Computed values

Q: What does PBEsol give for a neutral Si-on-Pd antisite (site 2 of 3) in PtPd5Si3 (Cm) (27-atom cell)?
A: The DOS within ~0.4 eV of EF is 0.240 states/eV per atom.

Task: estimate the PBEsol result for SnSi5 (P-3m1, no. 164).
Answer: DOS within ~0.4 eV of EF 0.106 states/eV per atom

Task: estimate the vdW-DF-cx result for Hf2TiVN4 (Cmmm, no. 65).
Answer: DOS within ~0.4 eV of EF 0.436 states/eV per atom, spin polarization near EF 2.06 % and highest spin magnetic moment among all atomic sites 1.195 μ_B

Task: estimate the r2SCAN result for ZrCuSiP (P4/nmm, no. 129).
Answer: DOS within ~0.4 eV of EF 0.161 states/eV per atom

Task: estimate the r2SCAN result for a neutral Li vacancy in LiAg3 (P63/mmc) (under +3% of biaxial strain in the (0001) plane, 24-atom cell) (remark: doubtful).
Answer: DOS within ~0.4 eV of EF 0.261 states/eV per atom

Task: estimate the PBEsol result for substitutional aluminum on the silicon site (site 8 of 8) in HfTi7Si8 (Pm, no. 6) (Al doping level: 12.5%).
Answer: DOS within ~0.4 eV of EF 0.423 states/eV per atom

Task: estimate the PBE result for a neutral gold self-interstitial in AuAg (P-6m2, no. 187) (36-atom supercell) (remark: doubtful).
Answer: DOS within ~0.4 eV of EF 0.285 states/eV per atom

Q: What does PBE give for SnGe3 (R3m)?
A: The DOS within ~0.4 eV of EF is 0.077 states/eV per atom.

Q: What does PBEsol+SOC give for Ag2AuSn (P3m1, no. 156) (remark: doubtful)?
A: The DOS within ~0.4 eV of EF is 0.318 states/eV per atom.

Task: estimate the PBE result for MgPt2In3 (R3m, no. 160).
Answer: DOS within ~0.4 eV of EF 0.380 states/eV per atom

Q: What does LDA give for substitutional bismuth on the germanium site (2-fold site) in SnSi3C2Ge2 (Pmm2, no. 25) (ε_biaxial = +3%, strain plane (001) in the ordered-cell basis, Bi doping level 12.5%)?
A: The DOS within ~0.4 eV of EF is 0.226 states/eV per atom.

Q: What does r2SCAN give for PtSeTe (P3m1, no. 156)?
A: The DOS within ~0.4 eV of EF is 0.292 states/eV per atom.

Task: estimate the PBEsol result for a neutral vacancy on the zinc sublattice in CuZnO2 (Pmma, no. 51) (32-atom supercell).
Answer: DOS within ~0.4 eV of EF 0.345 states/eV per atom

Task: estimate the PBEsol result for a neutral V vacancy (site 1 of 2) in NbWV2O8 (Cmm2) (24-atom cell).
Answer: DOS within ~0.4 eV of EF 0.380 states/eV per atom, spin polarization near EF 64.64 %, total spin magnetic moment of the cell 4.972 μ_B and highest spin magnetic moment among all atomic sites 1.454 μ_B

In the lab, Cu (Fm-3m) shows a plasma energy of 9.04 eV (unscreened Drude value).
Q: What does PBE give for copper?
A: The DOS within ~0.4 eV of EF is 0.324 states/eV per atom, the intraband plasma frequency ωp (isotropic average) is 8.936 eV and the direction-averaged ρλ is 6.767 10⁻¹⁶ Ω m².

Q: What does r2SCAN give for a neutral Cu interstitial in Ge3C (P63mc) (32-atom cell)?
A: The DOS within ~0.4 eV of EF is 0.180 states/eV per atom.

Task: estimate the PBE result for neutral antisite silicon on the niobium sublattice in Be2YNbSi2 (P-3m1, no. 164) (+2% biaxial strain in the (0001) plane of the ordered structure, 24-atom supercell).
Answer: DOS within ~0.4 eV of EF 0.317 states/eV per atom

Q: What does PBE give for HfMoCN (P3m1)?
A: The DOS within ~0.4 eV of EF is 0.364 states/eV per atom.

Task: estimate the r²SCAN+rVV10 result for BaIr2P2 (I4/mmm, no. 139).
Answer: DOS within ~0.4 eV of EF 0.433 states/eV per atom

Task: estimate the PBE result for PdSe2 (Pa-3).
Answer: DOS within ~0.4 eV of EF 0.591 states/eV per atom

Task: estimate the PBE result for W4MoN5 (P-6m2, no. 187).
Answer: DOS within ~0.4 eV of EF 0.543 states/eV per atom

Q: What does LDA give for LaYAl4 (F-43m)?
A: The DOS within ~0.4 eV of EF is 0.576 states/eV per atom.

Task: estimate the LDA result for a neutral vacancy on the tantalum sublattice in TaNbRu6 (P4/mmm, no. 123) (32-atom supercell).
Answer: DOS within ~0.4 eV of EF 1.166 states/eV per atom

Q: What does r2SCAN give for TiNb5C3N3 (Cm, no. 8)?
A: The DOS within ~0.4 eV of EF is 0.365 states/eV per atom.

Q: What does LDA give for Sn2Ge5Si (R3m, no. 160) (remark: doubtful)?
A: The DOS within ~0.4 eV of EF is 0.137 states/eV per atom.

Q: What does PBE+D3(BJ) give for substitutional arsenic on the sulfur site in Hf2SSe2Te (P3m1, no. 156) (substituted fraction x = 1/4)?
A: The DOS within ~0.4 eV of EF is 0.224 states/eV per atom.

Task: estimate the PBEsol result for substitutional gold on the nickel site (next to 3 Al and 9 Ni) in Ni3Al4 (R-3m, no. 166) (Au doping level: 8.33%).
Answer: DOS within ~0.4 eV of EF 0.557 states/eV per atom

Q: What does LDA give for a neutral vacancy on the nickel sublattice (4-fold site) in dinickel phosphide (P31m, no. 157) (27-atom supercell)?
A: The DOS within ~0.4 eV of EF is 0.578 states/eV per atom.

Task: estimate the r2SCAN result for substitutional tantalum on the zirconium site (site 2 of 2) in HfZr2MoB8 (Pmmm, no. 47) (Ta doping level: 25%).
Answer: DOS within ~0.4 eV of EF 0.251 states/eV per atom

Task: estimate the LDA result for substitutional aluminum on the nickel site in B20 nickel monosilicide (P2_13, no. 198) (Al doping level: 12.5%).
Answer: DOS within ~0.4 eV of EF 0.430 states/eV per atom

Task: estimate the PBEsol result for neutral antisite aluminum on the platinum sublattice in fluorite-type platinum dialuminide (24-atom supercell).
Answer: DOS within ~0.4 eV of EF 0.364 states/eV per atom

Q: What does PBEsol give for substitutional manganese on the iron site in CrFeB4 (P-6m2, no. 187) (substituted fraction x = 1/4)?
A: The DOS within ~0.4 eV of EF is 0.459 states/eV per atom, the spin polarization near EF is -0.30 %, the total spin magnetic moment of the cell is 0.266 μ_B and the highest spin magnetic moment among all atomic sites is 0.064 μ_B.